DFT results

Compound; Space group; Case; Theory; Remark; Result
In6GaP3As4; R3m; -; MACE-MPA-0+D3(BJ) (machine-learned potential); -; bulk modulus 64 GPa
CuAl2-type Ta2Ni; I4/mcm; Li substituting for Ni, 1 in 8; DFT-r2SCAN; -; density of states N(E) averaged over approximately EF ± 0.4 eV 0.886 states/eV per atom
6H-Ta2Ba4O9; P63/m; point defect Hf(Ta), 1 in 4; TASK; -; "total spin moment per cell 1 μ_B; largest atomic spin magnetic moment 0.170 μ_B"
AlGaIn2As4; P3m1; point defect V(In)⁰ (site 2 of 2), 32-atom cell, from the pure elements; DFT-r2SCAN; doubtful: it includes the strain energy of another functional's geometry; formation energy 3.3 eV
WRu4Al3; I4/mmm; (100) surface, 8.5 Å film; DFT-HSE06; -; work function Φ 4.8 eV
ScNi2Si; P63/mmc; neutral Si-on-Ni antisite, 32-atom cell; DFT-r2SCAN; -; density of states N(E) averaged over approximately EF ± 0.4 eV 0.427 states/eV per atom
TiZr4Hf3N8; P3m1; -; DFT-PBEsol; -; "density of states N(E) averaged over approximately EF ± 0.4 eV 0.272 states/eV per atom; Hill shear modulus 157.4 GPa; modulus of elasticity (Hill average) 395.6 GPa; elastic stiffness c11 518.6 GPa; elastic stiffness c12 152.2 GPa; elastic stiffness c13 132.0 GPa"
TaSr3LiO6; R-3c; point defect Cd(Li), 1 in 4; SCAN+rVV10; -; "computed largest spacing between adjacent energy levels near the Fermi level 3.124 eV; computed occupied-unoccupied gap 0.354 eV"
Zn2SbPI2; Pm; -; HSE06+D3(BJ); -; "energy at which optical absorption first reaches 10 per micrometre 2.549 eV; 589 nm reflectivity 26.31 %; n(589 nm) 3.101; k at 589 nm 0.114; n(193 nm) 1.524; k at 193 nm 2.137"
Ca5Sr2Ba5; C2/m; point defect Sc(Sr), 1 in 6; DFT-r2SCAN; -; density of states N(E) averaged over approximately EF ± 0.4 eV 1.413 states/eV per atom
CuPtBa2(11-20) surface; R3m; 8.9 Å film; DFT-HSE06; -; work function Φ 2.5 eV
Al3Ag2Sr; P6/mmm; point defect Cu(Ag), 1 in 12; DFT-PBEsol; -; density of states N(E) averaged over approximately EF ± 0.4 eV 0.283 states/eV per atom
V4CrMn; P4/mmm; neutral V vacancy (next to 1 Cr, 4 Mn and 9 V), 24-atom cell; DFT (LDA); -; density of states N(E) averaged over approximately EF ± 0.4 eV 1.112 states/eV per atom
Ru5TaSi4(1 1 0) surface; P4/mmm; 6.2 Å film; DFT-HSE06; -; work function Φ 4.8 eV
Sr2InRh3Sn4; P-4m2; neutral Sn vacancy (site 2 of 3), 30-atom cell; HISS; -; density of states N(E) averaged over approximately EF ± 0.4 eV 0.450 states/eV per atom
PtCo2W; I-4m2; -; DFT-r2SCAN; -; "density of states N(E) averaged over approximately EF ± 0.2 eV 0.542 states/eV per atom; mean Fermi velocity ⟨vF⟩ 3.139 10⁵ m/s; spin polarization P close to the Fermi level 18.32 %; largest atomic spin magnetic moment 1.661 μ_B"